First-principles data

Within WC, a freestanding sheet of As1 Sb2 Sc3 Se3 Te6 (remark: doubtful) is found to have an ionization energy of 5.84 eV.